Calculated properties

With r2SCAN, we obtain for magnesium difluoride [P42/mnm, no. 136] (rutile-type, [100] uniaxial tension, all other stress components relaxed) a true tensile stress (at 30% tensile strain) of 16.6 GPa and a true tensile stress (at 32.5% tensile strain) of 15.9 GPa.
Calculations on PtAl2 [Fm-3m] (fluorite-type structure, in uniaxial strain normal to (110), lateral lattice held) with PBEsol yield a true tensile stress (at 1.2% tensile strain) of 2.36 GPa, a true tensile stress (at 3% tensile strain) of 5.77 GPa, a true tensile stress (at 6% tensile strain) of 11.0 GPa, a true tensile stress (at 9% tensile strain) of 15.7 GPa, a true tensile stress (at 12% tensile strain) of 19.4 GPa and a true tensile stress (at 15% tensile strain) of 22.1 GPa.
With PBEsol, we obtain for an ordered alloy with magnesium at a site fraction x = 1/8 on the gallium sublattice of gallium mononitride [P63mc, no. 186] (wurtzite phase, neutral Ga7MgN8 cell with P3m1 symmetry, under uniaxial tensile stress in the [0001] direction) a true tensile stress (at 1% tensile strain) of 2.67 GPa, a true tensile stress (at 2.5% tensile strain) of 6.80 GPa, a true tensile stress (at 5% tensile strain) of 13.8 GPa, a true tensile stress (at 7.5% tensile strain) of 20.7 GPa, a true tensile stress (at 10% tensile strain) of 26.5 GPa and a true tensile stress (at 12.5% tensile strain) of 30.7 GPa.
With r2SCAN, we obtain for NbAl3 [I4/mmm] (D022 structure, in uniaxial strain normal to (110), lateral lattice held) a true tensile stress (at 1.2% tensile strain) of 3.80 GPa, a true tensile stress (at 3% tensile strain) of 8.76 GPa, a true tensile stress (at 6% tensile strain) of 15.4 GPa, a true tensile stress (at 9% tensile strain) of 20.3 GPa, a true tensile stress (at 12% tensile strain) of 23.8 GPa and a true tensile stress (at 15% tensile strain) of 26.2 GPa.